Calculated properties

compound, symmetry, theory, "E − E(C2/m order, 42% unlike pairs) [meV/atom]"
ordered Sc0.75In0.25N, "Cmmm, No. 65", DFT-PBEsol, 3.059